Crystal  Space group  Case  Method  Remark  Electron effective mass [m0]
FrK2H3  P-3m1  -  mTASK  doubtful  0.55
Ge2ZnO2BrCl  P-1  -  rev-vdW-DF2  -  0.50
LiCN4H2O  P-1  sheet, 1 layer  rVV10  doubtful  5.33
Tl2ZnF4  I4/mmm  -  GLLB-SC  -  0.53